Task: estimate the optB88-vdW//rev-vdW-DF2 result for the reaction Ru(dmpd)* → Ru* + dmpd* on Ru(10-11) (dmpd: 2,4-dimethylpentadienyl) (remark: this method puts whole depositions too far uphill).
Answer: ΔE_rxn (species adsorbed separately) 0.02 eV

Task: estimate the HSE06 ΔSCF on r2SCAN geometries result for an O atom (neighbours Ga at 1.99 Å (which has 5 O), In at 2.07 Å (5 O), In at 2.07 Å (4 O); 3.12 Å from the defect) at an O vacancy holding one H (charge +1; as H on metal; the missing O was bonded to 2 In, 1 Ga and 1 Zn; nearest metals In at 2.0 Å, Zn at 2.2 Å, In at 2.8 Å, Ga at 3.3 Å and Ga at 3.5 Å) in amorphous InGaZnO4 (cooled at 270 K/ps) (remark: not checked against measurements; a learned potential made the glass; includes a lasting rearrangement of the glass; without the cell's charged background, about 0.2 eV higher per unit of positive charge).
Answer: core-electron binding energy shift ΔCEBE of O 1s from the O mean in the defect-free film -0.07 eV

Task: estimate the rev-vdW-DF2 result for the elementary step SiBr₂I* → SiBrI* + Br* over the silicon-terminated (021) facet of C49-phase TiSi₂ (axis convention a < c < b) (remark: this method missed its lab check; the surface itself rearranges; a bond is so stretched that an adsorbate may be little more than its pieces; the barrier may be far too high, as the path may not begin at the reactant's lowest pose).
Answer: ETS − EIS, with the adsorbed reactant as initial state 0.70 eV

Task: estimate the CCSD(T)//ωB97X-D3(BJ) result for the gas-phase dissociative ionization e⁻ + CF3OO → CF3O⁺ (much stretched) + O + 2 e⁻ (parent molecule: trifluoromethylperoxyl radical) (remark: not checked against measurements; DFT may falsely share the charge between the ion's pieces).
Answer: thermochemical threshold Eth(0 K) 15.35 eV